DFT results

formula, symmetry, system, method, remark, result
MoGa4, Im-3m, -, r²SCAN, -, net spin moment 0.0 μB/atom
CuAlSiSe4, I-4, (001) slab, r2SCAN+rVV10, -, depth of the valence band maximum below the vacuum level in semilocal DFT 5.02 eV; electron affinity E_ea calculated with a semilocal XC functional 3.50 eV
LaRh2Si2, I4/mmm, (116) slab, r²SCAN, -, vacuum work function 3.6 eV
ZrTeSe, P3m1, -, optB86b-vdW, -, crystal density 5.98 g/cm³; energy relative to the most stable decomposition products 2 meV/atom; Fermi-level density of states 0.23 per eV per atom
Ce(NH2)N, P-1, no spin, r2SCAN+rVV10, -, crystal density 5.49 g/cm³; E_coh 4.65 eV/atom
"Al3InP4 (thickness 0.65 um, dopant conc. 1E+15 cm-3)", -, -, golden-rule ionisation rates on PBE orbitals with energies matched to HSE06, -, electron impact ionization threshold 3.80 eV
"ZrO2: monoclinic ZrO2 with 2 C and 1 Y added, and 1 Zr removed, in charge state −1, structure 134a9f", -, -, r²SCAN, -, energy relative to the starting structure -0.56 eV
La4N2Te3, C2/m, -, r²SCAN, -, net spin moment 0.0 μB/atom
LaNi2Si2, P4/nmm, -, r2SCAN+rVV10, -, crystal density 6.51 g/cm³; energy relative to the most stable decomposition products -14 meV/atom; E_coh 5.52 eV/atom; Fermi-level density of states 0.64 per eV per atom
SrBeO2, I-42d, -, HSE06, -, calculated E_g 6.4 eV
LiS, Fm-3m, (100) slab, PBE, -, surface energy per unit area 0.2 J m⁻²
Ru4AlSi3, P4/mmm, -, r²SCAN, -, crystal density 8.54 g/cm³; E_coh 6.08 eV/atom; Fermi-level density of states 0.18 per eV per atom
Li2OsO5, I4mm, -, r2SCAN with spin-orbit coupling, -, valence-band-edge spin splitting calculated with r²SCAN 0.000 meV; Rashba parameter at the VBM (r2SCAN) 0.00 eV Å; r²SCAN spin-splitting energy ΔE at the CBM 15 meV; Rashba parameter at the conduction band minimum (r2SCAN) 0.17 eV Å; single-axis share of the spin texture at the conduction band minimum in r²SCAN 52 %
"lithium-doped CuI with a dopant concentration of 10^15.5 cm⁻³, grown at 100 °C with anion share 0.8 and a hydrogen partial pressure of 10^0 bar", -, -, HSE (33% exact exchange) defect energies with mass action, "hydrogen from H2 or its compound with the anion, whichever gives it the lower chemical potential", log10 of the hole concentration in cm⁻³ 19.86; solid solubility as log10(atoms/cm³) 19.68; chemical-potential supersaturation -0.310 eV
LaAcMg4, F-43m, -, r²SCAN, -, crystal density 4.36 g/cm³; energy relative to the most stable decomposition products 1 meV/atom; E_coh 2.53 eV/atom; Fermi-level density of states 0.75 per eV per atom
Tl2SnF6, P-3m1, -, "the study of doping limits (r2SCAN, against HSE06's band edges)", -, CBM energy minus n-type Fermi-level pinning energy 1.06 eV